DFT results

Z-phase TaCrN was studied in HISS (remark: without LO-TO splitting), where its highest zone-center phonon equals 633 cm⁻¹.